First-principles data

When a Sc6GeS3(001) slab (P21/m) is calculated with r²SCAN, the surface energy is 1.1 J m-2.
When the (100) surface of Hf6CN2 (C2/m) is calculated with r²SCAN, the surface energy is 2.5 J m-2.
When the (011) surface of HfNb2Re (Immm) is calculated with r²SCAN, the surface energy is 2.6 J m-2.
We ran r²SCAN on the (001) surface of Y5Ge4 (Cmce) and found that its surface energy is 1.1 J m-2.
When an ordered BeSn0.875Si0.125As1.5P0.5(1-10) slab (P1) is calculated with r²SCAN (remark: may be polar), the surface energy is 0.9 J m-2.
When an Al7In8ScZn8O32(101) slab (Fmm2) is calculated with r²SCAN, the surface energy is 1.1 J m-2.
When a WHf7O16(010) slab (P1) is calculated with r²SCAN (remark: may be polar), the surface energy is 1.5 J m-2.
When a ZrCu6O8(111) slab (Fm-3m) is calculated with r²SCAN (remark: may be polar), the surface energy is 0.9 J m-2.